Calculations on Bi₃ScO₆ in No. 148 with r2SCAN+rVV10 yield a volume of 16 A^3/atom. With DFT-r2SCAN, we obtain for Cs2KTa(O2)4 in I-42m a G of 8 GPa and an E-modulus of 23 GPa.